Compound; Space group; System; Functional; Average Mössbauer isomer shift (IS) referenced to CaSnO3 or SnO2 [mm/s]
Sn3AlV12; Pmmm, orthorhombic; Mössbauer signal from 119Sn nuclei; r²SCAN; 1.46
CaSn3Te4; I4/mmm; 119Sn Mössbauer spectrum; r²SCAN+rVV10; 3.56
Sn2BaO3; Pca21, orthorhombic; Mössbauer signal from 119Sn nuclei; r²SCAN+rVV10; 2.36
HgSn2Br4; Cc; 119Sn Mössbauer spectrum; r²SCAN+rVV10; 3.99
Sn4NiCa; Cmcm, orthorhombic; Mössbauer signal from 119Sn nuclei; r²SCAN; 2.24
shandite-type Ni3Sn2S2; R-3m; 119Sn Mössbauer spectrum; r²SCAN; 2.54
Sn7Fe2La3; Cmmm, orthorhombic; Mössbauer signal from 119Sn nuclei; r²SCAN; 2.09
Sn3La6O2; I4/mmm, tetragonal; Mössbauer signal from 119Sn nuclei; r²SCAN; 1.84
Sn4Rh2Ba3; C2/m, monoclinic; Mössbauer signal from 119Sn nuclei; r²SCAN; 2.02
Ba6Sn7S20; C2/c; 119Sn Mössbauer spectrum; r²SCAN+rVV10; 1.30
Sn2PdMg2; C2/m, monoclinic; Mössbauer signal from 119Sn nuclei; r²SCAN; 1.91
Sn5Pd6Ca3; Pmmn, orthorhombic; Mössbauer signal from 119Sn nuclei; r²SCAN; 1.84
Sn4InIr3Ba2; P-4m2, tetragonal; Mössbauer signal from 119Sn nuclei; r²SCAN; 1.77
Sn5Ru3La2; Ibam, orthorhombic; Mössbauer signal from 119Sn nuclei; r²SCAN; 1.82
Sn2Co2Mg; Pmmn, orthorhombic; Mössbauer signal from 119Sn nuclei; r²SCAN; 1.65
Sn3ZnLa12; P4/mmm, tetragonal; Mössbauer signal from 119Sn nuclei; r²SCAN; 1.78
Sn3In3Sr2; Pmmm, orthorhombic; Mössbauer signal from 119Sn nuclei; r²SCAN; 2.52
Sn5Sr3; Cmcm, orthorhombic; Mössbauer signal from 119Sn nuclei; r²SCAN; 2.25
SrPtSn2; P21/m; 119Sn Mössbauer spectrum; r²SCAN; 1.84
Sn3Ru2; Pcca, orthorhombic; Mössbauer signal from 119Sn nuclei; r²SCAN; 1.92
Sn3AgSr2; Pmm2, orthorhombic; Mössbauer signal from 119Sn nuclei; r²SCAN; 1.96
C10H18O4Sn2; P-1; 119Sn Mössbauer spectrum; r²SCAN+rVV10; 1.39
Sn2Fe; C2/m, monoclinic; Mössbauer signal from 119Sn nuclei; r²SCAN; 2.32
Sn3PdLa; Cmmm, orthorhombic; Mössbauer signal from 119Sn nuclei; r²SCAN; 1.93